Calculated properties

Task: estimate the SevenNet-0 (machine-learned potential) result for a sheet of PdPtBrCl3 (remark: doubtful: it relaxed to a cell whose proportions differ from the given one's by over 8%).
Answer: enthalpy of mixing from the two-dimensional end members PdPtCl4 and PdPtBr4 of the same structure type -3.432 meV/atom